Calculated properties

## Y₃Ni₈Ag [Cm], Y_Ni[0] (site 2 of 4), supercell size: 36 atoms
BEEF-vdW results
near-Fermi-level density of states (DOS, window half-width ≈ 0.4 eV): 0.766 states/eV per atom

## fluorite-type PtSn₂
HSEsol results
near-Fermi-level density of states (DOS, window half-width ≈ 0.4 eV): 0.283 states/eV per atom

## La3Ag5Zn6 [C2/m]
M06-SX results
near-Fermi-level density of states (DOS, window half-width ≈ 0.4 eV): 0.409 states/eV per atom

## body-centered cubic Au
HSE06 hybrid DFT results
remark: doubtful
near-Fermi-level density of states (DOS, window half-width ≈ 0.4 eV): 0.267 states/eV per atom

## SnNb₂MoS₈ [P3m1], Ta_Nb (site 2 of 2), 1 in every 6 substituted
rVV10 results
near-Fermi-level density of states (DOS, window half-width ≈ 0.4 eV): 0.409 states/eV per atom
spin polarization near EF: -3.69 %
largest atomic spin magnetic moment: 0.219 μB

## TiMo₅PtAl [Pmm2]
r2SCAN-L results
near-Fermi-level density of states (DOS, window half-width ≈ 0.4 eV): 0.981 states/eV per atom

## CaTi₂O₄ [Cmcm]
DFT (PBEsol) results
near-Fermi-level density of states (DOS, window half-width ≈ 0.4 eV): 0.416 states/eV per atom

## Ru2FeAl [P4/mmm], neutral Fe vacancy, 32-atom cell
r2SCAN+rVV10 results
near-Fermi-level density of states (DOS, window half-width ≈ 0.4 eV): 0.678 states/eV per atom
spin polarization near EF: 13.80 %
total magnetization of the cell: 21.01 μB
largest atomic spin magnetic moment: 3.049 μB

## Ca₂ScPt₇P₃ [I4̄m2], V_P[0] (4-fold site), supercell size: 26 atoms
OFR2 results
near-Fermi-level density of states (DOS, window half-width ≈ 0.4 eV): 0.397 states/eV per atom

## Mn₆N [C2/m], Cᵢ[0], supercell size: 28 atoms
SOGGA results
near-Fermi-level density of states (DOS, window half-width ≈ 0.4 eV): 1.163 states/eV per atom

## HfTiP [P31m], Mn substituting for Hf, 1 in 9
HSE12s results
near-Fermi-level density of states (DOS, window half-width ≈ 0.4 eV): 0.461 states/eV per atom
spin polarization near EF: -4.75 %
total magnetization of the cell: 3.467 μB
largest atomic spin magnetic moment: 4.363 μB

## Nb₅Te₄ [I4/m], Mg_Nb (7-fold site), 1 in every 15 substituted
r2SCAN meta-GGA results
near-Fermi-level density of states (DOS, window half-width ≈ 0.4 eV): 0.421 states/eV per atom